According to BLYP, the scheelite-type RbO4I (0 0 1) surface (film thickness 6.5 Å) has an ionization potential of 7.50 eV.
According to PBEsol, the (001) surface of LaAl3O6 (C2/c) (8.2 Å film) has an ionization potential of 6.03 eV.
At the r2SCAN level, the CsTlO2 (11-20) surface (R-3m) (film thickness 7.1 Å) shows an ionization potential of 4.32 eV.
At the r2SCAN+rVV10 level, an atomically thin sheet of AuTlBr4 (C2/m) (layer number N = 1) shows an ionization potential of 6.81 eV.
At the PBEsol level, the Cd3Zn3S4Se2 (1 0 0) surface (C2) (film thickness 6.0 Å) shows an ionization potential of 5.87 eV.
At the LDA level, the Cu2HgSiSe2Te2 (1 1 0) surface (Fmm2) (film thickness 5.9 Å) shows an ionization potential of 5.25 eV.
At the r2SCAN+D4+SOC level, the barium copper sulfide fluoride (1 0 0) surface (P4/nmm) (film thickness 8.1 Å) shows an ionization potential of 3.66 eV.
According to mTASK, an atomically thin sheet of HgB2C8N8 (P-3m1) (layer number N = 1) has an ionization potential of 10.07 eV.
At the r2SCAN+D3(BJ)-ATM+SOC level, the (001) surface of SrBiBS4 (C2/m) (14.6 Å film) shows an ionization potential of 6.02 eV.
According to HISS+SOC, the SrLaAgSe3 (0 1 0) surface (P2_1/m) (film thickness 8.5 Å) has an ionization potential of 5.65 eV.
According to r2SCAN, the Hg2Zn2STe3 (0 1 0) surface (Cm) (film thickness 4.3 Å) has an ionization potential of 5.80 eV.
According to r2SCAN, the (100) surface of Sr2FeReO6 (I4/m) (11.0 Å film) (remark: doubtful) has an ionization potential of 3.93 eV.